First-principles data

[r2SCAN+rVV10] rhombohedral Cs1 In16 Ni18 Rb1 Sb4 [R3m, No. 160]: crystallographic density D_x = 7.89 g/cc, E_hull (compound itself excluded from the hull) = 32 meV per atom, crystal binding energy relative to isolated atoms = 3.83 eV/atom, DOS(E_F) = 0.43 per eV per atom
[r2SCAN] monoclinic Fe2 Hf1 Mn4 Nb3 Si2 [Cm, No. 8]: computed band gap E_g = 0.00 eV
[the study of adsorption in BEEF-vdW (on RPBE's structures)] tetragonal Ga1 O4 V2(001) surface [I41/amd, No. 141]: BEEF-vdW ensemble spread of the H* binding energy = 0.24 eV
[HSE06] Sc3AlTe4Se2 [I41/amd]: computed band gap E_g = 0.53 eV
[rev-vdW-DF2] monoclinic C1 Cl1 Y1 [C2/m, No. 12]: formation energy from the elements = -1.42 eV/atom
[HSE06] AlMoS3 [R-3]: computed band gap E_g = 0.84 eV
[r2SCAN] rhombohedral Tc2 Ti1 V2 [R-3m, No. 166]: crystallographic density D_x = 8.17 g/cc, E_hull (compound itself excluded from the hull) = 40 meV per atom, crystal binding energy relative to isolated atoms = 5.74 eV/atom, DOS(E_F) = 0.52 per eV per atom
[HSE06] cubic Bi5 Gd3 O12 [I-43m, No. 217]: computed minimum direct band gap = 3.86 eV